Computed values

We ran r2SCAN+rVV10 on amorphous Ta0.51Te0.49O2.25 (remark: a learned potential made the glass) and found that its mean Born charge (O) is -2.42 e, its mean Born charge (Ta) is 6.37 e and its mean Born charge (Te) is 4.39 e.